First-principles data

[TASK] TlSb2O4Br (No. 123): electron effective mass = 0.47 m₀
[vdW-DF-cx] NaNbO2 (No. 160): electron effective mass = 1.03 m₀
[WC] CaZn2As2 (P-3m1): electron effective mass = 0.19 m₀
[TASK] NaSnAs (No. 156): electron effective mass = 0.29 m₀
[r2SCAN+D3(BJ)] Ga2Ge2O7 (No. 227): electron effective mass = 0.23 m₀
[r²SCAN] Hf2SnPtS8 (P3m1): electron effective mass = 0.56 m₀
[PBEsol] Zn6S3Se2Te (P-4m2): electron effective mass = 0.13 m₀
[rMS-RPBEl] K2Pd3Se4 (No. 69): electron effective mass = 0.74 m₀
[PBEsol] LaSeF (P63mc): electron effective mass = 1.57 m₀
[LDA] CrCdGaF6 (No. 149) (remark: doubtful: it relaxed to a cell whose proportions differ from the given one's by over 8%): electron effective mass = 1.38 m₀
[r²SCAN] Ag2HgGeS3Se (No. 8): electron effective mass = 0.09 m₀
[MN15-L] Cs2MnCl4Br2 (I4/mmm) (remark: doubtful): electron effective mass = 0.65 m₀
[r²SCAN] ZnPtO3 (No. 161): electron effective mass = 1.04 m₀
[vdW-DF-C09] Y2Si3N6 (No. 12): electron effective mass = 0.76 m₀
[AM05+U] ordered Mg0.25Cd0.5Zn0.25Te (No. 160): electron effective mass = 0.09 m₀
[PBEsol] ordered NaCd0.5Zn1.5Al0.5Ga0.5O4 (No. 1): electron effective mass = 0.26 m₀
[rSCAN] Na2LiTaS4 (No. 111): electron effective mass = 1.75 m₀
[PBEsol] YTaN2O (No. 26): electron effective mass = 0.61 m₀
[PBEsol] BaSr2Ga3Sn3H3 (No. 146) (remark: doubtful): electron effective mass = 0.25 m₀
[r²SCAN] MnGeF6 (P-1): electron effective mass = 0.60 m₀
[r2SCAN+D3(BJ)] Bi6WO12 (R-3): electron effective mass = 0.86 m₀
[PBEsol] ordered Cs0.2Rb0.2Li0.6Br (No. 8): electron effective mass = 0.35 m₀
[vdW-DF3-opt2] BiAlF6 (No. 148) (remark: doubtful: it relaxed to a cell whose proportions differ from the given one's by over 8%): electron effective mass = 0.94 m₀
[LMBJ] ordered Cs0.5Na0.5AgSe (No. 164): electron effective mass = 0.20 m₀
[r2SCAN+D3(BJ)] Au2MgSiO4 (No. 12): electron effective mass = 0.33 m₀
[PBEsol] Pb3Cd2S5 (No. 166) (remark: doubtful): electron effective mass = 0.19 m₀
[r²SCAN] BeCd4Se5 (No. 82): electron effective mass = 0.13 m₀
[r2SCAN+SOC] ZnAl2HfN4 (No. 121): electron effective mass = 0.49 m₀
[r²SCAN] ordered Cs0.5Na0.5Cl (No. 129): electron effective mass = 0.42 m₀
[LDA+SOC] Fr2KYI6 (No. 225) (remark: doubtful): electron effective mass = 0.91 m₀
[r²SCAN] ordered Mg0.25Cd0.75Se0.25Te0.75 (No. 160): electron effective mass = 0.12 m₀
[HSE06+D3(BJ)] HgB2C8N8 (P-3m1): electron effective mass = 1.36 m₀